Calculated properties

Q: What does BEEF-vdW give for orthorhombic NiAgCu12Ge2 (space group Imm2, orthorhombic) (remark: doubtful: it includes the strain energy of another functional's geometry)?
A: The AgCu6Ge–NiCu6Ge mixing energy (P-6m2 endmembers as reference) is 0.231 meV atom⁻¹.